First-principles data

An O atom (bonded to 2 In, 1 Ga and 1 Zn; 2.92 Å from the defect) at an O vacancy holding one H (charge +1; as H on metal; the missing O was bonded to 3 In and 1 Ga; nearest metals In at 2.2 Å, Ga at 2.3 Å, In at 2.3 Å, In at 2.7 Å and Ga at 3.6 Å) in InGaZnO4 (amorphous) was studied in LAK on r2SCAN geometries (remark: such values missed their lab check; a learned potential made the glass), where its C_Q(¹⁷O) equals -3.34 MHz.
Within HSE06 on r2SCAN geometries, an O atom (bonded to 1 In and 3 Zn; 3.12 Å from the defect) at an O vacancy (charge +2; the missing O was bonded to 1 In and 3 Zn; nearest metals In at 2.1 Å, Zn at 2.3 Å, Zn at 2.5 Å, Zn at 2.8 Å and Ga at 3.4 Å) in amorphous indium gallium zinc oxide with an atomic ratio of In:Ga:Zn = 1:1:2 (remark: such values missed their lab check; a learned potential made the glass) is found to have a C_Q(¹⁷O) of 1.65 MHz.
Within r²SCAN, an O atom (bonded to 2 In, 1 Ga and 1 Zn at 1.94 to 2.22 Å) in amorphous indium gallium zinc oxide with an atomic ratio of In:Ga:Zn = 2:1:1 (defect-free, quenched sample 1) (remark: such values missed their lab check; a learned potential made the glass; the sign means little, as η is near 1) is found to have a C_Q(¹⁷O) of 2.18 MHz and an asymmetry parameter of the nuclear quadrupole interaction of 0.94.
An O atom (bonded to 4 In; 3.18 Å from the defect) at an O vacancy (charge 0; the missing O was bonded to 4 In; nearest metals In at 1.9 Å, In at 2.1 Å, In at 2.2 Å, In at 2.6 Å and In at 3.6 Å) in a-InGaO (In:Ga = 2:1) was studied in r²SCAN (remark: such values missed their lab check; a learned potential made the glass; it may ionize in a larger cell), where its C_Q(¹⁷O) equals 2.23 MHz and its asymmetry parameter of the nuclear quadrupole interaction equals 0.44.
An O atom (bonded to 1 In and 3 Zn; 3.11 Å from the defect) at an O vacancy holding one H (charge +1; as H on metal; the missing O was bonded to 1 Ga and 3 Zn; nearest metals Zn at 1.8 Å, Zn at 1.9 Å, Zn at 2.3 Å, Ga at 2.8 Å and Zn at 3.3 Å) in amorphous indium gallium zinc oxide with an atomic ratio of In:Ga:Zn = 1:3:6 was studied in r²SCAN (remark: such values missed their lab check; a learned potential made the glass), where its C_Q(¹⁷O) equals -2.84 MHz and its asymmetry parameter of the nuclear quadrupole interaction equals 0.55.
An O atom (bonded to 1 In, 1 Ga and 1 Zn; 3.05 Å from the defect) at an O vacancy (charge +2; the missing O was bonded to 1 In, 1 Ga and 1 Zn; nearest metals Zn at 2.4 Å, In at 2.5 Å, Ga at 2.8 Å, Zn at 3.1 Å and Zn at 3.3 Å) in amorphous In-Ga-Zn oxide (In:Ga:Zn = 1:3:2) was studied in HSE06 on r2SCAN geometries (remark: such values missed their lab check; a learned potential made the glass), where its C_Q(¹⁷O) equals 5.30 MHz.
Within r2SCAN with semicore states, an O atom (bonded to 2 In, 1 Ga and 1 Zn at 1.91 to 2.51 Å) in amorphous In-Ga-Zn oxide (In:Ga:Zn = 3:1:1) (defect-free, quenched sample 3) (remark: such values missed their lab check; a learned potential made the glass) is found to have a C_Q(¹⁷O) of 1.94 MHz.
An O atom (bonded to 2 In and 1 Zn; 2.96 Å from the defect) at an O vacancy holding two H (charge 0; as two H on metals; the missing O was bonded to 2 In and 2 Zn; nearest metals In at 2.2 Å, In at 2.2 Å, Zn at 2.6 Å, Zn at 3.1 Å and In at 3.7 Å) in amorphous indium gallium zinc oxide with an atomic ratio of In:Ga:Zn = 2:1:2 was studied in LAK on r2SCAN geometries (remark: such values missed their lab check; a learned potential made the glass), where its C_Q(¹⁷O) equals 5.32 MHz.
An O atom (bonded to 1 In and 2 Ga; 2.75 Å from the defect) at an O vacancy (charge 0; the missing O was bonded to 3 In; nearest metals In at 1.8 Å, In at 2.0 Å, In at 2.0 Å, Ga at 3.2 Å and In at 3.6 Å) in a-InGaO (In:Ga = 1:1) was studied in r²SCAN (remark: such values missed their lab check; a learned potential made the glass), where its C_Q(¹⁷O) equals 6.38 MHz and its asymmetry parameter of the nuclear quadrupole interaction equals 0.31.
An O atom (bonded to 1 In, 1 Ga and 1 Zn; to 2 In, 1 Ga and 1 Zn without the defect; 3.15 Å from the defect) at an O vacancy (charge 0; the missing O was bonded to 2 In, 1 Ga and 1 Zn; nearest metals Ga at 1.3 Å, In at 2.0 Å, In at 2.4 Å, Zn at 2.5 Å and In at 3.5 Å) in amorphous In-Ga-Zn oxide (In:Ga:Zn = 4:1:1) was studied in r²SCAN (remark: such values missed their lab check; a learned potential made the glass), where its C_Q(¹⁷O) equals 3.93 MHz and its asymmetry parameter of the nuclear quadrupole interaction equals 0.37.
Within r²SCAN, an O atom (bonded to 2 In and 2 Zn; 3.82 Å from the defect) at interstitial H (charge -1; as H on metal; nearest metals Zn at 1.7 Å, Zn at 1.8 Å, In at 2.8 Å, Zn at 2.9 Å and Zn at 3.1 Å) in a-InZnO (In:Zn = 1:1) (remark: such values missed their lab check; a learned potential made the glass; usually not the lowest form at this charge) is found to have a C_Q(¹⁷O) of 2.19 MHz and an asymmetry parameter of the nuclear quadrupole interaction of 0.83.
An O atom (bonded to 4 Zn; 3.35 Å from the defect) at an O vacancy holding one H (charge +1; as H on metal; the missing O was bonded to 1 In and 3 Zn; nearest metals Zn at 1.7 Å, In at 2.1 Å, Zn at 2.2 Å, Zn at 2.5 Å and Zn at 3.1 Å) in amorphous In-Zn oxide (In:Zn = 1:3) was studied in r²SCAN (remark: such values missed their lab check; a learned potential made the glass), where its C_Q(¹⁷O) equals -2.22 MHz and its asymmetry parameter of the nuclear quadrupole interaction equals 0.35.